| compound | system | method | remark | result |
|---|---|---|---|---|
| gaseous La(OH)(OEt)2 | name: diethoxo(hydroxo)lanthanum | binary-encounter-Bethe (BEB) theory on G0W0 levels//ωB97X-D3(BJ) | not checked against measurements | total ionisation cross section σ_ion for 10 eV electrons 0.226 Å²; total ionisation cross section σ_ion for 12 eV electrons 1.37 Å²; total ionisation cross section σ_ion for 15 eV electrons 3.91 Å²; total ionisation cross section σ_ion for 20 eV electrons 9.03 Å²; total ionisation cross section σ_ion for 30 eV electrons 16.3 Å²; total ionisation cross section σ_ion for 50 eV electrons 22.7 Å² |
| gaseous YCl2(NEt2) | name: dichloro(diethylamido)yttrium | binary-encounter-Bethe (BEB) theory on G0W0 levels//ωB97X-D3(BJ) | not checked against measurements | total ionisation cross section σ_ion for 10 eV electrons 0.286 Å²; total ionisation cross section σ_ion for 12 eV electrons 1.23 Å²; total ionisation cross section σ_ion for 15 eV electrons 4.43 Å²; total ionisation cross section σ_ion for 20 eV electrons 10.2 Å²; total ionisation cross section σ_ion for 30 eV electrons 18.1 Å²; total ionisation cross section σ_ion for 50 eV electrons 24.4 Å² |
| gaseous Ti(vinyl)(OMe)3 | name: trimethoxo(vinyl)titanium | binary-encounter-Bethe (BEB) theory on G0W0 levels//ωB97X-D3(BJ) | not checked against measurements | total ionisation cross section σ_ion for 10 eV electrons 0.131 Å²; total ionisation cross section σ_ion for 12 eV electrons 1.20 Å²; total ionisation cross section σ_ion for 15 eV electrons 3.47 Å²; total ionisation cross section σ_ion for 20 eV electrons 8.58 Å²; total ionisation cross section σ_ion for 30 eV electrons 16.0 Å²; total ionisation cross section σ_ion for 50 eV electrons 22.4 Å² |
| gaseous IrO2H2 | name: dihydridodioxoiridium | binary-encounter-Bethe (BEB) theory on G0W0 levels//ωB97X-D3(BJ) | not checked against measurements | total ionisation cross section σ_ion for 10 eV electrons 0.0247 Å²; total ionisation cross section σ_ion for 12 eV electrons 0.173 Å²; total ionisation cross section σ_ion for 15 eV electrons 0.857 Å²; total ionisation cross section σ_ion for 20 eV electrons 2.82 Å²; total ionisation cross section σ_ion for 30 eV electrons 5.69 Å²; total ionisation cross section σ_ion for 50 eV electrons 8.27 Å² |
| gaseous GeH(OMe)2 | name: hydridodimethoxogermanium | binary-encounter-Bethe (BEB) theory on G0W0 levels//ωB97X-D3(BJ) | not checked against measurements | total ionisation cross section σ_ion for 10 eV electrons 0.156 Å²; total ionisation cross section σ_ion for 12 eV electrons 0.584 Å²; total ionisation cross section σ_ion for 15 eV electrons 1.81 Å²; total ionisation cross section σ_ion for 20 eV electrons 4.65 Å²; total ionisation cross section σ_ion for 30 eV electrons 8.90 Å²; total ionisation cross section σ_ion for 50 eV electrons 12.5 Å² |
| gaseous ReOF | name: fluorooxorhenium | binary-encounter-Bethe (BEB) theory on G0W0 levels//ωB97X-D3(BJ) | not checked against measurements | total ionisation cross section σ_ion for 10 eV electrons 0.160 Å²; total ionisation cross section σ_ion for 12 eV electrons 0.614 Å²; total ionisation cross section σ_ion for 15 eV electrons 1.39 Å²; total ionisation cross section σ_ion for 20 eV electrons 3.04 Å²; total ionisation cross section σ_ion for 30 eV electrons 5.35 Å²; total ionisation cross section σ_ion for 50 eV electrons 7.32 Å² |
| gaseous ScCl2(NEt2) | name: dichloro(diethylamido)scandium | binary-encounter-Bethe (BEB) theory on G0W0 levels//ωB97X-D3(BJ) | not checked against measurements | total ionisation cross section σ_ion for 10 eV electrons 0.204 Å²; total ionisation cross section σ_ion for 12 eV electrons 0.949 Å²; total ionisation cross section σ_ion for 15 eV electrons 3.92 Å²; total ionisation cross section σ_ion for 20 eV electrons 9.49 Å²; total ionisation cross section σ_ion for 30 eV electrons 17.3 Å²; total ionisation cross section σ_ion for 50 eV electrons 23.4 Å² |
| gaseous Zn(NH2)2 | name: diamidozinc | binary-encounter-Bethe (BEB) theory on G0W0 levels//ωB97X-D3(BJ) | not checked against measurements | total ionisation cross section σ_ion for 10 eV electrons 0.154 Å²; total ionisation cross section σ_ion for 12 eV electrons 0.648 Å²; total ionisation cross section σ_ion for 15 eV electrons 1.54 Å²; total ionisation cross section σ_ion for 20 eV electrons 3.14 Å²; total ionisation cross section σ_ion for 30 eV electrons 5.50 Å²; total ionisation cross section σ_ion for 50 eV electrons 7.72 Å² |
| gaseous AgCl | name: silver monochloride | binary-encounter-Bethe (BEB) theory on G0W0 levels//ωB97X-D3(BJ) | not checked against measurements | total ionisation cross section σ_ion for 10 eV electrons 0.00561 Å²; total ionisation cross section σ_ion for 12 eV electrons 0.759 Å²; total ionisation cross section σ_ion for 15 eV electrons 2.12 Å²; total ionisation cross section σ_ion for 20 eV electrons 4.34 Å²; total ionisation cross section σ_ion for 30 eV electrons 7.13 Å²; total ionisation cross section σ_ion for 50 eV electrons 9.23 Å² |
| gaseous TaH2F2 | name: difluorodihydridotantalum | binary-encounter-Bethe (BEB) theory on G0W0 levels//ωB97X-D3(BJ) | not checked against measurements | total ionisation cross section σ_ion for 10 eV electrons 0.186 Å²; total ionisation cross section σ_ion for 12 eV electrons 0.403 Å²; total ionisation cross section σ_ion for 15 eV electrons 1.22 Å²; total ionisation cross section σ_ion for 20 eV electrons 2.89 Å²; total ionisation cross section σ_ion for 30 eV electrons 5.31 Å²; total ionisation cross section σ_ion for 50 eV electrons 7.26 Å² |
| gaseous SiHF2 | name: difluorosilyl radical | binary-encounter-Bethe (BEB) theory on G0W0 levels//ωB97X-D3(BJ) | not checked against measurements | total ionisation cross section σ_ion for 10 eV electrons 0.00971 Å²; total ionisation cross section σ_ion for 12 eV electrons 0.162 Å²; total ionisation cross section σ_ion for 15 eV electrons 0.390 Å²; total ionisation cross section σ_ion for 20 eV electrons 1.23 Å²; total ionisation cross section σ_ion for 30 eV electrons 2.95 Å²; total ionisation cross section σ_ion for 50 eV electrons 4.59 Å² |
| gaseous TiOF | name: fluorooxotitanium | binary-encounter-Bethe (BEB) theory on Hartree-Fock orbitals with an ωB97M-V threshold | not checked against measurements; its ionization threshold is unsure | total ionisation cross section σ_ion for 10 eV electrons 0.0582 Å² |